Calculated properties

| Formula | Space group | Case | Theory | Result |
|---|---|---|---|---|
| tetragonal Nd₅Ga₃(001) | I4/mcm | top layer half a layer of Ga, then 2 Nd | r2SCAN | outer atoms move out from slab middle (Ga) -0.68 Å |
| L12 hafnium trialuminide(111) | - | top layer HfAl₃, then HfAl₃ | r2SCAN | outer atoms move out from slab middle (Hf) -0.11 Å; outer atoms move out from slab middle (Al) 0.19 Å |
| tetragonal Fe₅Ga₂Si(100) | I4/mmm | top layer Fe₅Ga₂Si, then Fe₅Ga₂Si | r2SCAN | outer atoms move out from slab middle (Ga) 0.30 Å; outer atoms move out from slab middle (Si) -0.15 Å |
| monoclinic Ba₂GeSe₄(010) | P2₁/m | top layer Se, then Ba₂GeSe₂ | r2SCAN+rVV10 | outer atoms move out from slab middle (Se) -0.08 Å |